With MACE-MPA-0 (machine-learned potential), we obtain for B-site Ga (9-fold site) in HfNb2B4 [Immm] (1 out of 20) an energy of substitution of 2.7 eV. With HSE, we obtain for a thin film exposing the (010) face of Au2Zn2Al (about 14 Å thick, orientation given in the ordered crystal's axes, with nickel in place of the outermost gold) (remark: doubtful: the cells may differ in a second way, such as a distortion that only some of them made, so their differences needn't come from the stated change) a DOS near EF (about ±0.2 eV) of 0.265 states/eV per atom. With r²SCAN, we obtain for a (100)-oriented surface of MnVSb2O8 [Cmmm] (9.7 Å thick film) a DOS near EF (about ±0.2 eV) of 0.221 states/eV per atom, a spin polarization P close to the Fermi level of 95.33 % and a largest on-site spin moment of 3.182 μ_B. With MS0, we obtain for a (110)-oriented surface of Cd2SPo [I-42d] (6.7 Å thick film) a computed Eg (direct) of 1.411 eV. Calculations on the (110) surface of ScHfRhCo [F-43m] (8.9 Å film) with r²SCAN yield a net magnetic moment μ of 0.2 Bohr magnetons per atom. Calculations on a neutral Ta-on-Pt antisite (next to 3 S and 3 Se) in TaPt2S2Se4 [P3m1] (36-atom cell, from the pure elements) with vdW-DF-cx (remark: doubtful: it includes the strain energy of another functional's geometry) yield an E_form of -1.0 eV. With HSE12s, we obtain for Fe5Co6Si [Immm] a DOS near EF (about ±0.4 eV) of 0.123 states/eV per atom, a spin polarization P close to the Fermi level of 58.28 % and a largest on-site spin moment of 3.436 μ_B. With r²SCAN, we obtain for CaMg2Rh [Cmcm] a DOS near EF (about ±0.4 eV) of 0.447 states/eV per atom. Calculations on NiCuTe4 [P2/m] with GGA-PBEsol yield a DOS near EF (about ±0.4 eV) of 0.578 states/eV per atom. With r2SCAN+D3(BJ)-ATM, we obtain for vanadium-site Ta in MgVO3 [Cmcm] (1 out of 6) a total spin magnetic moment of the cell of 6 μ_B and a largest on-site spin moment of 1.026 μ_B. Calculations on Ti-site Zn in TiAl2 [I4_1/amd] (1 out of 8) with GGA-PBEsol yield a DOS near EF (about ±0.4 eV) of 0.470 states/eV per atom. Calculations on Mn3SiC [I4/mcm] with GGA-PBEsol (remark: doubtful) yield a formation enthalpy of -0.3 eV/atom.